With DFT (PBEsol), we obtain for BeZnSe₂ [#156] a calculated band-gap energy of 2.19 eV. Calculations on LaTlSSe [#187] with B1WC yield a calculated band-gap energy of 2.49 eV. Calculations on CaNaSCl [#160] with optPBE-vdW (remark: without LO-TO splitting) yield a highest-frequency Γ mode without LO–TO splitting of 280 1/cm. With DFT (r2SCAN), we obtain for Li2HgGeS2Se2 [C2] a volume of 22.9 Å³ per atom.